Ag4Mo5O17 (space group P-1) was studied in DFT (r2SCAN), where its me* at 11° from [01−1] equals 2.2 mₑ, its me* at 3° from [011] equals 5.7 mₑ and its conduction-band effective mass 3° off the bc-plane normal equals 34 mₑ.
Within r2SCAN+U+rVV10, NiReF6 (space group P-1, triclinic) is found to have an electron effective mass along a direction 12° from [001] of 3.3 mₑ and a me* at 18° from b of 9.4 mₑ.